Calculated properties

2H-ScCuO₂, Pt replacing Cu (PtCu), sublattice concentration 1/8 by vdW-DF2 (remark: doubtful: the moment doesn't fit the electron count, so bands are partly filled on this k-mesh) -> total spin moment ms of the cell 0.876 μ_B, largest on-site spin moment 0.354 μ_B
ordered Cd₀.₈Zn₀.₂Se₀.₄Te₀.₆ (space group C2), Sb replacing Te (SbTe) (site 3 of 3), sublattice concentration 1/9 by DFT (r2SCAN) -> a-axis lattice constant 6.265 Å, unit-cell parameter b 31.83 Å, unit-cell edge length c 4.389 Å, average distance from the dopant site to its 4 nearest neighbors 2.702 Å, relative change in mean atomic volume -0.151 %
Sr₂ScZrO₆ (010) (space group P2₁/c), 5.8 Å thick layer by hybrid DFT (HSE06) -> E_vac − EF 6.36 eV
WPt2Ni2 (space group C2/m) by DFT (r2SCAN) -> theoretical band-gap energy 0.00 eV
GdZnAsO (100) (space group P4/nmm), 3.9 Å thick layer by hybrid DFT (HSE06) -> net magnetization 1.75 μB/atom
Cd4HgS3Te2 (space group Cm) by DFT (r2SCAN) -> ΔEf -0.61 eV atom⁻¹
SrCaPtAl (112̄0) (space group R3m), 10.8 Å thick layer by MACE-MPA-0 (machine-learned potential) -> surface energy γ 0.61 J m⁻²
YLu₂ScO₆ (space group R3) by hybrid DFT (HSE06) -> theoretical largest gap near EF 6.193 eV, theoretical energy separation between the highest filled and lowest empty states 6.193 eV
Zn3SSe2 (space group Cc), (010) surface, 17.6 Å film by DFT (r2SCAN) -> electron affinity 3.70 eV
Nb₆VPd (100) (space group I4/mmm), 6.9 Å thick layer by r2SCAN+SOC (remark: doubtful: it includes the strain energy of another functional's geometry) -> surface energy γ 2.29 J m⁻²
TiNi₇ (space group P6̄m2) by DFT (LDA) -> mean density of states in a window of roughly ±0.4 eV centred on EF 1.369 states/eV per atom, electron spin polarization in an energy window around EF -24.83 %, largest on-site spin moment 0.358 μ_B
LaIrZn₁₁ (space group P1̄) by DFT (r2SCAN) -> a-axis lattice constant 5.082 Å, unit-cell parameter b 6.825 Å, unit-cell edge length c 6.850 Å
MnFe₅Pt₂Ni₈ (space group P1) by DFT (r2SCAN) -> ΔEf -0.17 eV atom⁻¹
ordered Cd₀.₄Zn₀.₆S₀.₄Se₀.₆ (112̄0) (space group R3m), 6.0 Å thick layer by PET-OMAD-S (machine-learned potential) -> surface energy γ 0.39 J m⁻²
BaSrCdPBi (100) (space group Cmc2₁), 9.2 Å thick layer by HISS -> electron affinity 2.76 eV
TiIn₂ (space group Cmmm) by HSEsol+SOC -> mean density of states in a window of roughly ±0.2 eV centred on EF 0.367 states/eV per atom
Sr₃TaAl₂O₉ (space group P3̄m1), Ba replacing Sr (BaSr) (site 2 of 2), sublattice concentration 1/9 by hybrid DFT (HSE06) -> substitutional energy 0.51 eV
HfTaC₂ (100) (space group P4/nmm), 9.6 Å thick layer by DFT-PBEsol -> E_vac − EF 3.82 eV
CoAlSi (space group F4̄3m), Ga replacing Co (GaCo), sublattice concentration 1/8 by hybrid DFT (HSE06) -> substitutional energy 0.22 eV
ordered Ga₀.₆₂₅Al₀.₃₇₅As₀.₂₅Sb₀.₇₅ (space group Pm), neutral Al monovacancy (VAl) (next to 4 Sb), 32 atoms per supercell by DFT-PBEsol -> theoretical energy separation between the highest filled and lowest empty states 0.000 eV
YInZnS₃ (space group Cmcm), neutral Y-on-Zn antisite defect (YZn), 36 atoms per supercell by HISS -> theoretical energy separation between the highest filled and lowest empty states 0.812 eV, total spin moment ms of the cell 1 μ_B, largest on-site spin moment 0.129 μ_B
Cu₄Al (0001) (space group P3̄m1), 20.3 Å thick layer by DFT (r2SCAN) (remark: doubtful) -> E_vac − EF 5.02 eV
PdAu₂Sn₆, (100)-oriented slab, with a thickness of about 10 Å, orientation given in the ordered crystal's own axes by TASK (remark: doubtful) -> mean density of states in a window of roughly ±0.2 eV centred on EF 0.450 states/eV per atom
TaRuSi (010) (space group P2₁/m), 5.6 Å thick layer by DFT-PBEsol -> mean density of states in a window of roughly ±0.2 eV centred on EF 0.790 states/eV per atom
HfTa5C5 (space group C2/m), neutral Ta vacancy (site 1 of 3), 33-atom cell, from the pure elements by BEEF-vdW (remark: doubtful: it includes the strain energy of another functional's geometry) -> energy of formation 3.64 eV
half-Heusler NiMnSb, neutral Ni monovacancy (VNi), 24 atoms per supercell by DFT-PBEsol -> mean density of states in a window of roughly ±0.4 eV centred on EF 0.361 states/eV per atom, electron spin polarization in an energy window around EF 41.24 %, total spin moment ms of the cell 31.94 μ_B, largest on-site spin moment 3.677 μ_B
PbCN₂ (space group Pnma), 2D form, layer count 2 by TPSS -> theoretical band-gap energy 2.03 eV
ordered Cs₀.₂₅Rb₀.₇₅Au (space group R3̄m) by DFT-PBEsol (remark: doubtful: the gap is so narrow that the bands may be inverted) -> hole eff. mass (directional harmonic avg.) 0.135 m_0
WC-type RuB, Pt replacing Ru (PtRu), sublattice concentration 1/18 by DFT (r2SCAN) -> substitutional energy 0.81 eV
TiPdAl (space group P63/mmc) by DFT-PBEsol -> ΔEf -0.70 eV atom⁻¹
WZnAl₂ (100) (space group I4̄m2), 7.4 Å thick layer by DFT (LDA) -> mean density of states in a window of roughly ±0.2 eV centred on EF 0.480 states/eV per atom
La₂PdCu₃As₄ (space group P4̄m2), Ba replacing La (BaLa), sublattice concentration 1/8 by r2SCAN+SOC (remark: doubtful: it includes the strain energy of another functional's geometry) -> substitutional energy 0.90 eV